Simulation summary

crystal	space group	system	functional	remark	result	measured
LaGe	Cmcm	-	PBEsol	-	cell volume per atom 28.4 Å³ per atom	-
Ge3Si3N8	C2	-	HSE06@PBE	-	calculated minimum direct band gap 4.595 eV	-
Hg<sub>2</sub>BeTe<sub>3</sub>	P3m1, No. 156	-	PBEsol	-	calculated VBM–CBM gap 0.00 eV	-
GaAl<sub>2</sub>As<sub>3</sub>	Cmcm, No. 63	under 8 GPa	PBEsol	-	calculated VBM–CBM gap 0.00 eV	-
InScO<sub>3</sub>	P3m1, No. 156	(11-20)-plane biaxial strain: -1.2%	r²SCAN	-	electron effective mass 0.38 m_0	-
Zr<sub>2</sub>FeAl	Pbcm, No. 57	-	PBE	-	largest on-site spin moment 1.440 μ_B	-
SnSi<sub>6</sub>Ge<sub>7</sub>	C2, No. 5	(100)-plane biaxial strain: +0.5%	PBEsol	-	total energy per atom referenced to zero strain 0.510 meV per atom; average in-plane stress (tensile positive) 0.733 GPa	-
La<sub>2</sub>LuAlO<sub>6</sub>	C2/m, No. 12	-1.6% axial strain in the [001] direction	r²SCAN	-	directionally averaged hole effective mass (harmonic mean) 1.442 m_0; total energy per atom referenced to zero strain 2.850 meV per atom; longitudinal stress in uniaxial tension (+) or compression (−) -4.275 GPa	-
manganese(II) oxide	R-3m, No. 166	(0001)-plane biaxial strain: -1%	PBEsol	-	lattice parameter along the a axis 3.114 Å; lattice parameter c 7.370 Å; crystal density 5.709 g/cc; mean NN distance 2.178 Å; min. O–1NN distance 2.178 Å; d<sub>max</sub> from O to its first coordination shell 2.178 Å	unstrained MnO (Fm-3m): density = 5.39 g/cm³ (single crystal, 298 K); unstrained MnO (NaCl type, rhombohedrally distorted, R-3m): a = 4.45 Å
ZrAl3-type Pd3In	I4/mmm	started as I4/mmm (form 1)	PBEsol	doubtful	DOS within ~0.2 eV of E<sub>F</sub> 0.369 states/eV per atom	-
ScLuAl<sub>2</sub>O<sub>6</sub>	Pmma, No. 51	under 2 GPa	PBE	-	directionally averaged hole effective mass (harmonic mean) 1.166 m_0	-
SiSn	P63mc	-	PBEsol	-	crystal density 4.537 g/cc; mean NN distance 2.590 Å; lattice parameter along the a axis 4.223 Å; lattice parameter c 6.958 Å; mean distance between the tin site and the 4 closest atoms 2.594 Å	-